Simulation summary

Within r2SCAN+rVV10, a Cl atom (bonded to 3 Rh of the surface) of the adsorbed product of the step TaCl5 → TaCl4* + Cl* on clean Rh(111) (coverage 1.01 per nm²) (remark: the product may have lower forms) is found to have a shortest Cl–Rh_surf bond distance of 2.43 Å, a longest Cl–Rh bond length to the surface of 2.44 Å and a z − z(top heavy atom of the adsorbate-free surface) of 1.9 Å.